First-principles data

rev-vdW-DF2 gives the transfer of one iodine atom from SiH₂I₂* to the surface, leaving SiH₂I*, on CoSi(100) (Co/Si-terminated, 3.4 preadsorbed CO/nm²) (surface cell area 1.17 nm²) (remark: this method missed its lab check on clean surfaces' barriers; an adsorbed state may be short-lived) a reaction barrier measured from the adsorbed reactant of 0.43 eV. HSE06 on r²SCAN geometries gives an O atom (bonded to 1 In and 3 Zn; 2.92 Å from the defect) at interstitial H (charge +1; as a hydroxyl; nearest metals Zn at 2.2 Å, Zn at 2.3 Å, Zn at 2.5 Å, Zn at 2.7 Å and Zn at 2.7 Å) in amorphous indium-zinc oxide (1:3 In:Zn) (remark: such values missed their lab check; a learned potential made the glass) a NQCC C_Q for ¹⁷O of -1.58 MHz. rev-vdW-DF2 predicts that CoCl on Al/Co-terminated CoAl(110) in the presence of preadsorbed chlorine (6.6 × 10¹⁴ atoms/cm²) (surface cell area 0.91 nm²) (remark: this method missed its lab check on clean surfaces) has a ΔE_f (vs. Co(s), HCl(g), H₂(g)) of 0.34 eV. DD-PBE0 on HSE06 geometries gives a substitutional Cd impurity in diamond-cubic Ge (at the measured lattice, charge -1, spin 1/2, about Cs symmetry, nucleus: Ge with 3 Ge at 2.42 to 2.43 Å and 1 Cd at 2.51 Å, 4.15 Å from the atom with the most spin) (remark: probably depends on the cell's size; sensitive to the k-mesh) a spin-up minus spin-down electron count in the atom's Voronoi cell of 0.005 electrons. PBEsol on r²SCAN geometries gives a substitutional In impurity in Zr (P6₃/mmc) (remark: not checked against measurements) a solution energy of In relative to bulk In of -0.82 eV. HSE06 gives a Si dangling bond (backed by three O) near the interface of SiO2 on Si(110) (4.3 Å into the amorphous SiO2 from interface 2, total charge 0, reaction: Si-H + H′2 → Si-H′ + HH′) (remark: one path at one site in one model; a doubtful saddle; an unconfirmed saddle; this method missed its lab check) a barrier for the forward reaction of 2.46 eV and a reverse energy barrier of 2.56 eV. RPBE//rev-vdW-DF2 predicts that SiH₃N(C(CH₃)(NCH(CH₃)₂))(CH(CH₃)₂)* → iPr-amd* + SiH₃* on the Co/Si-terminated CoSi₂(110) surface (iPr-amd: N,N'-diisopropylacetamidinate) (remark: not checked against measurements; a lower, chelated state may have been missed) has a ΔE_rxn (species adsorbed separately) of -2.00 eV. PW6B95-D3(BJ)//ωB97X-D3(BJ) predicts that the gas-phase silylation PtCl2(CO)2 + Si2Cl6 → Pt(SiCl3)Cl(CO)2 + SiCl4 (remark: not checked against measurements) has a ΔH of reaction at 298 K of -118.9 kJ/mol.